PBE0-D3(BJ)//ωB97X-D3(BJ) gives the removal of NC4H8 from gaseous SnCl3(NC4H8) to leave SnCl3 (ligand: pyrrolidino) (remark: not checked against measurements) a bond strength (BDE, 0 K) of 2.30 eV.